Compound  Symmetry  System  Functional  Remark  Mean electron effective mass [m_e]
hexagonal B2NP  No. 187  pressurized to 1 GPa  BLYP+D3(BJ)  -  0.13
trigonal Ca2AsCl  No. 156  -  DFT (LDA)  -  0.31
tetragonal magnesium tantalate (MgTa2O6)  No. 136  -  GLLB-SC  doubtful: the k-points may have missed a band edge, or a crossing of bands  1.66
rhombohedral KSn4P3O12  No. 161  biaxial ε_∥ = -1.2%, (0001) plane  revTPSS  -  1.96
monoclinic Sc4N3F3  No. 5  uniaxial strain ∥ [100]: +2%  DFT-PBE  -  1.86
orthorhombic MgZnSn4O10  No. 38  -  PBEsol+U  -  0.24
tetragonal K3Ta2NbO9  No. 123  shear strain of +6.75% between the [100] and [001] directions  DFT-PBE  -  0.39
tetragonal Cs2SnBrClI4  No. 107  -  DFT-PBEsol  doubtful: the gap is so narrow that the bands may be inverted  0.25
cubic Cs2LiAlH6  No. 225  -  revPBE  -  0.45
rhombohedral Ba2BiTaO6  No. 148  biaxial ε_∥ = -0.8%, (0001) plane  DFT (r2SCAN)  -  0.51
Zn4S3Se  Pm  +1.5% uniaxial strain along [001], other dimensions held  mBJ  -  0.25
monoclinic Ag2In2GeS6  No. 9  shear strain of +1.12% between the [010] and [001] directions  DFT (LDA)  -  0.16